DFT results

Task: estimate the r2SCAN+rVV10 result for silver aluminium telluride (space group P-4m2).
Answer: E_f -0.37 eV/atom

Q: What does r2SCAN+rVV10 give for rubidium indium zirconium bromide (RbInZrBr₆) (space group R3)?
A: The E_f is -1.55 eV/atom.

Task: estimate the DFT-r2SCAN result for calcium magnesium tungstate (space group R-3).
Answer: E_f -2.99 eV/atom

Q: What does DFT-r2SCAN give for NaMgBO3 (space group C2/c)?
A: The E_f is -2.62 eV/atom.

Q: What does DFT-r2SCAN give for antifluorite magnesium methanide?
A: The E_f is 0.16 eV/atom.

Task: estimate the DFT-r2SCAN result for LaAgTa4O12 (space group Amm2).
Answer: E_f -3.00 eV/atom

Task: estimate the DFT-PBEsol result for the Sr-Ga compound SrGa₈ (space group I4/mmm).
Answer: E_f -0.17 eV/atom

Task: estimate the DFT-r2SCAN result for ZrNbSi (space group I4/mmm).
Answer: E_f -0.80 eV/atom